Simulation summary

r2SCAN+rVV10 gives the band of the symmetric Hf-O stretch of O bonded to C and Hf (mixed with the O-C stretch of CH3 bonded to O; one mode per cell) at the reacting site after the step O-Hf(OMe)3* + H2O → O-Hf(OH)(OMe)2* + MeOH (earlier: Hf(OMe)4 monomer binds at O-H and loses OMe as MeOH) on Q³ α-cristobalite SiO₂(101) surface (4.9 SiOH nm⁻²) (cell area 1.6 nm²) (remark: the product may have lower forms; less sure, as it couples to atoms that were held) a proportion of the band due to the named motion of 74 %. r2SCAN+rVV10 predicts that the band of the Si-Si stretch of SiH3 bonded to Si (mixed with the motion of the slab's own bonds; one mode per cell) at the reacting site after the step Si2H6(g) → SiH3* + SiH3* (at two bonded surface atoms (bare Si and bare Ge)) on Si(110) covered with hydrogen except at the reacting site (cell area 1.3 nm²) (remark: the product may have lower forms; less sure, as it couples to atoms that were held) has a proportion of the band due to the named motion of 77 %. r2SCAN+rVV10 predicts that the band of the rock of CH3 bonded to C (mixed with the twist of CH2 bonded to C and Ir; the lower in wavenumber of 2 such; 2 modes per cell) at the reacting site before the step Et* + H* → C2H6 (earlier: C2H6 dissociates at a bond to H) on bare Ir(111) (1.0 nm² cell) has a proportion of the band due to the named motion of 60 %.